Computed values

[rev-vdW-DF2] trigonal TiPtS4 (space group P-3m1, No. 164), N(S) center (next to 3 Ti), 1 of 16 replaced: electronic density of states near the Fermi level (within about 0.4 eV) = 0.169 states/eV per atom
[DFT-HSE06] trigonal Pd2Ge (space group P31m, No. 157), As(Ge) center (site 2 of 2), 1 of 9 replaced: electronic density of states near the Fermi level (within about 0.4 eV) = 0.163 states/eV per atom
[MVS] tetragonal Ti2Pt9Ge (space group P4/mmm, No. 123): electronic density of states near the Fermi level (within about 0.4 eV) = 0.483 states/eV per atom
[DFT-PBEsol] Ir2Ni (space group Pnma), neutral Ir vacancy (site 1 of 2), 24-atom cell: electronic density of states near the Fermi level (within about 0.4 eV) = 1.347 states/eV per atom
[rev-vdW-DF2] CdPt2Ga (space group Fmmm): electronic density of states near the Fermi level (within about 0.4 eV) = 0.312 states/eV per atom
[r2SCAN+rVV10] trigonal Co2Pd7Ni5 (space group P3m1, No. 156): electronic density of states near the Fermi level (within about 0.4 eV) = 1.045 states/eV per atom, spin polarisation of the electronic states near the Fermi level = -66.07 %, maximum local spin moment = 2.195 Bohr magnetons
[HSE12] tetragonal Ba2Au3Zn4Al (space group P-4m2, No. 115): electronic density of states near the Fermi level (within about 0.4 eV) = 0.400 states/eV per atom
[DFT-PBEsol] trigonal Ti2W5C3N4 (space group P3m1, No. 156), P(N) center (site 2 of 4), with 8.33% phosphorus: electronic density of states near the Fermi level (within about 0.4 eV) = 0.365 states/eV per atom
[DFT-r2SCAN] trigonal TaMoCN (space group P3m1, No. 156), neutral N(i) center, 32 atoms per supercell: electronic density of states near the Fermi level (within about 0.4 eV) = 0.301 states/eV per atom
[DFT-PBEsol] FeAl3Si2 (space group I4cm), Mn substituting for Fe, 1 in 4: electronic density of states near the Fermi level (within about 0.4 eV) = 0.278 states/eV per atom
[r2SCAN+D3(BJ)-ATM] tetragonal Nb5Se2 (space group I4/mmm, No. 139), Sb(Nb) center (8-fold site), 1 of 25 replaced: electronic density of states near the Fermi level (within about 0.4 eV) = 0.662 states/eV per atom
[DFT-PBEsol] orthorhombic LaPtAl (space group Pnma, No. 62), Ir(Pt) center, 1 of 8 replaced: electronic density of states near the Fermi level (within about 0.4 eV) = 0.525 states/eV per atom